the reaction Al(CH3)ClI* → AlClI* + CH3* on Al/Sc-terminated Al3Sc(111)
functional: r²SCAN+rVV10//rev-vdW-DF2
remark: this method puts whole depositions too far uphill
reaction energy (each species adsorbed separately): 0.42 eV

oxygen vacancy near the a-Al2O3/a-SiO2 interface, 0.1 Å into the amorphous SiO2 from interface 2, at a site bonded to 1 Al + 1 Si
functional: HSE
remark: one site in one model; shallow levels aren't counted; a nearby site is lower; a lower state of another sort isn't counted; includes a wider rearrangement of the stack
stable charge with the Fermi level at the VBM of amorphous Al2O3: 2 e
stable charge with the Fermi level at the CBM of amorphous Al2O3: 0.00 e

Ti(CH3CH(CH3)OH)(CH3CH(CH3)O)N adsorbed on N/Ti-terminated TiN(100)
functional: rev-vdW-DF2
net Bader charge on the adsorbate: -0.24 e
work function change on adsorption (one adsorbate per 1.34 nm²): -0.43 eV
highest harmonic wavenumber of the adsorbate: 3020 cm-1

amorphous mixed oxide of indium, gallium and zinc in the atomic proportions 2:1:2, O atom (neighbours In at 2.09 Å (which has 5 O), In at 2.12 Å (4 O), In at 2.23 Å (6 O), In at 2.47 Å (7 O); 2.52 Å from the defect) at an O vacancy (charge 0; the missing O was bonded to 3 In; nearest metals In at 1.8 Å, In at 1.9 Å, In at 2.5 Å, In at 3.2 Å and Zn at 3.5 Å), 1 eV broadening, energy scale calibrated to ZnO's measured peak
functional: r²SCAN with half a core hole
remark: not checked against measurements; a learned potential made the glass
peak cross-section of the O K-edge absorption (1st of 3 peaks): 1.17 Mb
peak cross-section of the O K-edge absorption (2nd of 3 peaks): 0.80 Mb
peak cross-section of the O K-edge absorption (3rd of 3 peaks): 0.46 Mb